According to r2SCAN meta-GGA, the vacancy–Sn complex (V_As–Sn_In) in CuAu-type InGaAs₂ (In and Ga in alternate (001) planes (the real alloy is mostly random), charge 0) (remark: such values missed their lab check, which had only other elements; one k-point can split like atoms by about 0.3 eV) has an initial-state chemical shift of the indium 3d binding energy for one atom 5.2 Å from the centre of the defect, referenced to the perfect lattice of -0.17 eV and an initial-state chemical shift of the gallium 2p binding energy for one atom 5.9 Å from the centre of the defect, referenced to the perfect lattice of -0.17 eV.

At the optB88-vdW on rev-vdW-DF2 geometries level, an ordered monolayer of the phosphonic acid C12H27O3P (R-PO(OH)2 → RPO3H* + ½ H2, R = dodecyl) on clean β-Mo₂N (001) surface (3.69 molecules per nm², 2 per cell) (remark: not checked against measurements; r2SCAN+rVV10's magnetism here may be an artefact; noisy by about 0.05 eV) shows a substrate workfunction (WF) before SAM deposition of 4.15 eV.

According to r2SCAN ΔSCF on r2SCAN+rVV10 geometries, a C atom (in C2H5Zn; bonded to 2 H, C and Zn) of reacted ZnEt2 (split into C2H5Zn (on Ta) and C2H5 (on Ta)) on pristine Ta(110) (coverage 0.81 per nm²) (remark: its lab check passed, but had no case like this; other products may be lower; a charge-transfer final state, so the main line may lie higher) has an EB(C 1s) (EF = 0, calibrated to one experimental line) of 283.06 eV.

At the r2SCAN+rVV10 level, an O atom (in C5H7O2; bonded to C, and to Al of the surface; accepting an H bond from O; O-C 1.28 Å, O-surface Al 1.86 Å) of reacted acetylacetone (enol) (split into C5H7O2 (on Al) and H (on O)) on hydroxylated α-Al₂O₃(1-102) surface with 4.1 terminal and 4.1 bridging OH groups per nm² (coverage 0.82 per nm²) (remark: other products may be lower) shows a H-to-acceptor distance in the hydrogen bond received from oxygen of 2.21 angstrom and a perpendicular height above the outermost heavy atom of the adsorbate-free substrate of 0.2 angstrom.

According to transition-state theory on PBEsol with r2SCAN+rVV10's prefactor, W/Ag(111) (single adatom, 1.5% biaxial tensile strain) (remark: not checked against measurements; only a scale, as the barrier is under 3 kT) has a hop frequency per pathway in the easiest direction at 25 °C of 3.4e+11 s⁻¹, a hop frequency per pathway in the easiest direction at 100 °C of 4.2e+11 s⁻¹, a hop frequency per pathway in the easiest direction at 250 °C of 5.5e+11 s⁻¹ and a hop frequency per pathway in the easiest direction at 400 °C of 6.4e+11 s⁻¹.

At the RPBE//rev-vdW-DF2 level, atomic N adsorbed on Rh(111) precovered with 1.9 (Cp) per nm² (1.57 nm² cell) (remark: the same calculation in rev-vdW-DF2 missed its lab check on clean surfaces; the clean surface's cell may differ in width) shows a ΔΔE_ads vs. clean surface (positive = weaker binding) of 0.02 eV.

According to PBEsol on HSE06 geometries, the Ti–Al complex (Ti_Hf–Al_Si) in zircon-type hafnium(IV) silicate (charge +2, spin 3/2, about C1 symmetry, nucleus: O with 1 Al at 1.81 Å and 2 Hf at 2.20 to 2.37 Å, with the most spin) has an a_iso(¹⁷O) of -6.19 MHz, an electron–nuclear dipolar coupling constant T for ¹⁷O (A∥ = A_iso + 2T) of -24.7 MHz, an oxygen-17 quadrupole coupling constant (QCC) of -7.32 MHz and a N↑ − N↓ in the atom's Voronoi cell of 0.517 electrons.

According to ωB97M-V/SMD//B3LYP-D4, the intermediate in the aqueous cleavage of the Si-O bond of Si(OH)2-O in the ring Si(OH)2O(SiH2O)2 (a cluster model of strained SiO2) by OH⁻ with N(CH3)4⁺ (3 further explicit waters, etchant at 1 mol/L, its parts already together, associative path; at this point: adduct) has a WBI(Si–O_leaving) of 0.64, an IAO-derived charge of the silicon center of 1.85 e and an IAO charge on the leaving O of -1.02 e.

According to r2SCAN-D4//ωB97X-D3(BJ), the gas-phase dissociative ionization e⁻ + MnCp(CO)2(PH3) → Mn(CO)2(PH3)⁺ + Cp + 2 e⁻ (remark: not checked against measurements; the double hybrid and the other functionals disagree) has a thermodynamic threshold (T = 0 K) of 11.04 eV.

At the HSE06 ΔSCF on r2SCAN geometries level, the S–B complex (S_N–B_Al) in 2H-aluminium nitride (charge -1, atom: Al with 3 N at 1.86 to 1.87 Å and 1 S at 2.17 Å, 2.2 Å from the defect) (remark: such values missed their lab check, which had only other elements) shows an Al 2p core-level binding energy shift from the defect-free crystal of -0.43 eV.

According to DFT (PBEsol), the band of the umbrella of CH3 bonded to Pt (the lower in wavenumber of 2 such; 2 modes per cell) at the reacting site after the step Pt(MeCp)Me3 → C9H15Pt* + H* (Pt(MeCp)Me3 dissociates at a C-H bond of the ring's methyl) on bare Ru(0001) surface (1.0 nm² cell) (remark: not checked against measurements; the product may have lower forms) has a per-cell infrared absorption intensity for light polarized normal to the surface of 0.0 km/mol.

According to r2SCAN meta-GGA, the recoil ejection of SiO from the surface of β-Si₃N₄(10-10), initially bare, with 2 N replaced by 3 O at 0.8 per nm² (kick along the outward normal to the group SiO as a whole with ligands that it shared with its neighbours, which has 3 Si-N and 1 O-Si bonds to the surface and whose Si lies 1.21 Å below the highest atom, 1.32 nm² cell at 0 K) (remark: on a coarse k-mesh that may miss the band edges) has a calculated initial band gap of the slab (before the kick) of 2.25 eV.

According to harmonic transition-state theory on r2SCAN+rVV10//rev-vdW-DF2, the reaction NH3* + Cl* → NH2* + HCl* on Al-terminated Ni2Al3(10-11) (remark: the same calculation in rev-vdW-DF2 missed its lab check on barriers) has a log10 of the reverse rate constant in s⁻¹ at 300 °C, per site at unit coverages of 8.9.

According to harmonic transition-state theory on r2SCAN+rVV10//rev-vdW-DF2, the HfSi(210) surface reaction C₂H₅* → CH₃CH* + H* (Si-terminated slab, cell edges b < c < a) (remark: the same calculation in rev-vdW-DF2 missed its lab check on barriers) has a log10 of the forward rate coefficient in s⁻¹ at 200 °C of 6.8, a log10 of the forward rate coefficient in s⁻¹ at 300 °C of 7.8, a log10 of the forward rate coefficient in s⁻¹ at 400 °C of 8.5 and a log10 of the reverse rate constant in s⁻¹ at 300 °C, per site at unit coverages of 3.6.

At the r2SCAN meta-GGA level, diffusion of Sc-site Al via Sc vacancies in C-type scandium sesquioxide (path: the lowest for long-range travel, charge -3) (remark: the pair may not be bound; not checked against measurements) shows a migration energy of 2.09 eV.

According to rev-vdW-DF2//r2SCAN+rVV10, the reaction H2O(g) → O(surface) + H2(g) on initially bare Pd(111), after adsorbing 11.4 O per nm² (0.79 nm² cell) (remark: r2SCAN+rVV10 missed its lab check; a rebuilt layer, which a real surface needn't reach; its electronic state is in doubt; r2SCAN+rVV10's magnetism here may be an artefact) has a mean differential reaction energy over the range from zero to this coverage of 1.51 eV.

According to HSE06 hybrid DFT, Co at the Ti position in anatase titanium(IV) oxide (charge +1, spin 1, about Cs symmetry, nucleus: O with 3 Ti at 1.92 to 1.99 Å, 4.22 Å from the atom with the most spin, mean of 2 alike) (remark: a lower, rearranged state exists) has a net p-electron spin within the atom's projector augmented-wave sphere of 0.024 electrons.

According to TASK on r2SCAN geometries, β-Ga₂O₃ (space group C2/m) doped with 6.3×10²⁰ cm⁻³ P substituting for 1.67% of the Ga (periodic array of neutral dopants, site beside 4 O, at the undoped r2SCAN lattice, site symmetry m, no spin-orbit coupling) (remark: the same calculation in HSE06 missed its lab check) has a calculated band-gap change ΔEg for jellium electron doping of the pure host to the same carrier concentration of -0.045 eV, an absorption-edge blueshift for the pristine host with as many added electrons and a uniform compensating background of 1.110 eV, an optical mass of the pristine host at the same free-electron density with compensating jellium of 0.465 m₀ and an unscreened plasma frequency of the undoped host with the same number of electrons in a jellium background of 1.94 eV.

According to LAK on r2SCAN geometries, an O atom (neighbours Ga at 1.81 Å (which has 4 O), Zn at 1.88 Å (4 O), Ga at 1.88 Å (3 O); 2.51 Å from the defect) at an O vacancy with one H 3.0 Å away (charge 0; as H on metal; the missing O was bonded to 2 Ga and 2 Zn; the metals nearest to the vacant site are Ga at 1.9 Å, Zn at 2.1 Å, Ga at 2.1 Å, Zn at 3.2 Å and Ga at 3.2 Å) in amorphous gallium zinc oxide with an atomic Ga:Zn ratio of 2:1 (remark: a learned potential made the glass; this form is never the stable one in HSE06) has an integrated s spin density within the atom's PAW sphere of 0.003 electrons and an α minus β p-electron population in the atom's PAW sphere of 0.035 electrons.

At the G0W0@ωB97X-D3(BJ)//ωB97X-D3(BJ) level, gaseous IrCl2 (name: iridium dichloride) (remark: not checked against measurements) shows a binding energy of the occupied level numbered 13 from the HOMO, degenerate sets counted once of 25.0 eV and a binding energy of the occupied level numbered 14 from the HOMO, degenerate sets counted once of 25.7 eV.

At the r2SCAN+rVV10 level, the etch step (*O)3SiCl + HCl(g) + H2O(g) → (*O)2SiCl2 + *OH + H2O(g) (HCl breaking the Si-O back bond, with H2O as the proton's relay) on α-cristobalite SiO2(101) with 4.9 single silanols per nm² (1.63 nm² cell) (remark: not checked against measurements; a proton is already shared or passed in the adsorbed state) shows a co-adsorption energy of the two reactant molecules (negative if bound) of -1.40 eV.

According to B2GP-PLYP-D3(BJ)//ωB97X-D3(BJ), the gas-phase dissociative ionization e⁻ + Ti(MeCp)H3 → Ti(MeCp)H2⁺ (rearranged) + H + 2 e⁻ (remark: not checked against measurements) has a thermodynamic threshold (T = 0 K) of 8.73 eV.

According to DD-PBE0 on HSE06 geometries, the Nb–F complex (Nb_Hf–F_O) in monoclinic hafnium(IV) oxide (P2₁/c, #14) (charge +1, spin 1/2, on the O site with 3 Hf at a mean 2.08 Å, about C1 symmetry, nucleus: O with 1 Nb at 2.14 Å and 3 Hf at 2.14 to 2.26 Å, 2.14 Å from the atom with the most spin) has an a_iso(¹⁷O) of 0.21 MHz, an electron–nuclear dipolar coupling constant T for ¹⁷O (A∥ = A_iso + 2T) of -4.35 MHz, an oxygen-17 quadrupole coupling constant (QCC) of -0.97 MHz and a N↑ − N↓ in the atom's Voronoi cell of 0.032 electrons.

At the HSE06 on r2SCAN geometries level, an O atom (bonded to 2 In and 2 Zn; 3.24 Å from the defect) at an O vacancy holding one H (charge +1; as H on metal; the missing O was bonded to 3 In and 1 Zn; nearest metals In at 2.0 Å, In at 2.3 Å, Zn at 2.6 Å, In at 2.7 Å and In at 3.6 Å) in amorphous indium zinc oxide with an atomic In:Zn ratio of 1:3 (remark: such values missed their lab check; a learned potential made the glass) shows a ¹⁷O NMR quadrupolar coupling parameter C_Q of -2.21 MHz.

At the r2SCAN+rVV10 on r2SCAN geometries level, a single Be impurity in porous organosilicate glass (SiCOH) with methyl groups numbering two-thirds of the Si atoms (charge 0, mean over cells' lowest sites) (remark: not checked against measurements; the glass is a bond-switching model) shows a solution energy with bulk beryllium as the reference state of 0.46 eV and a solution energy referenced to the isolated Be atom of -3.42 eV.

According to optB88-vdW//rev-vdW-DF2, the surface step Co(CO)₃(NO)(ads) → Co(CO)₂(NO)(ads) + CO(ads) on Co/Si-terminated CoSi(100) with a preadsorbed CH₃ coverage of 5.1 nm⁻² (1.17 nm² cell) (remark: the same calculation in rev-vdW-DF2 missed its lab check on clean surfaces' barriers; the surface itself rearranges; the layer rearranges into a higher form than its reference, and a lower one may exist; an adsorbed state may be short-lived; the barrier may be too high, as the path starts above the reactants' lowest state) has an activation barrier relative to the adsorbed reactant of 0.93 eV.

According to ωB97X-D3(BJ), the reactant complex of the gas-phase oxidative addition Ru(C6H6) + PH3 → RuH(C6H6)(PH2) (triplet) has a sum of Hirshfeld charges on the atoms of the first reactant of -0.03 e and a Nα − Nβ on the first reactant fragment of 1.82.

According to r2SCAN+rVV10, GaSe 4-layer slab, AbbA/BccB/CaaC/BccB stacking (sites lettered from the bottom, anions in capitals) (remark: not checked against measurements) has a mean on-site electrostatic potential of layer 2 with respect to that of layer 1 (layers labeled from the bottom) of -10.8 mV, a number of electrons transferred per unit area from layer 1 to layer 2 above it of 0.60 ×10¹² cm⁻², a mean on-site electrostatic potential of layer 3 with respect to that of layer 2 (layers labeled from the bottom) of -18.3 mV, a number of electrons transferred per unit area from layer 2 to layer 3 above it of 0.65 ×10¹² cm⁻², a mean on-site electrostatic potential of layer 4 with respect to that of layer 3 (layers labeled from the bottom) of 11.4 mV and a number of electrons transferred per unit area from layer 3 to layer 4 above it of -0.61 ×10¹² cm⁻².

At the r2SCAN+rVV10 level, a periodic (001) heterostructure of alternating BaTiO₃ and BaZrO₃ perovskite layers (1 and 1 cation planes in turn, stress-free, space group Amm2, pseudocubic axes a ≤ b) (remark: not checked against measurements) shows a mean Ti polar displacement along the a axis of 0.173 angstrom, a mean Ti polar displacement along the b axis of 0.173 angstrom and a mean polar displacement Δ_Ti along c of 0.000 angstrom.

At the HSE06 hybrid DFT level, Cl interstitial in an amorphous In-Ga mixed oxide (In:Ga = 1:5 by moles of metal) (at a site where it rests at charge -1 as a chloride ion, with Cl bonded to In at 2.52 Å, Ga at 2.66 Å, Fermi level at the conduction band minimum, against ½Cl2) (remark: a learned potential made the glass; not checked against measurements; one site in one model; includes a lasting rearrangement of the glass) shows a charged-state formation energy (q = -1) of -1.00 eV.

At the HSE06 hybrid DFT level, near-interface V_N, Si₃N₄ on the polar faces of Al₀.₂₅Ga₀.₇₅N (5.5 Å into the amorphous Si3N4 from interface 1, the metal face, (0001), of Al0.25Ga0.75N against Si3N4, at a site bonded to 3 Si) (remark: one site in one model; a metastable level; the defect moves or rebonds away from this site; this method missed its lab check) shows an Et − Ev (0/-1), a-Si₃N₄ of 1.38 eV and a (0/-1) charge transition level below the CBM of amorphous Si₃N₄ of 3.06 eV.

At the r2SCAN+rVV10 level, the reaction B2H6 → H* + B2H5* (dissociative adsorption) on bare W(110) surface (1.13 nm² cell) (remark: this method missed its lab check on barriers; a higher saddle may lie on the way; a lower path may exist; other bonds change too; the saddle covers only a later part of the step; the saddle covers only part of the step) shows a barrier for the reverse reaction of 0.83 eV.